Simulation summary

compound	case	method	remark	harmonic wavenumber [cm^-1]	harmonic wavenumber ν̃ of the deuterated analogue (D instead of H) [cm^-1]
Q³ α-cristobalite SiO$_2$(101) surface (4.9 SiOH nm⁻²)	band of the O-H stretch of hydrogen-bonded OH bonded to La and Si (the higher in wavenumber of 2 such; one mode per cell) at the reacting site before the step La-O-H* + Hf(NMe2)4 → La-O-Hf(NMe2)3* + HNMe2 (earlier: LaCp3 binds at O-H and loses Cp as CpH, then H2O replaces the grafted group's Cp with OH, releasing CpH (twice)), supercell cross-section 1.6 nm²	r2SCAN+rVV10	such values missed their lab check in r2SCAN+rVV10; other bonds also changed, which the equation doesn't show	3297	2407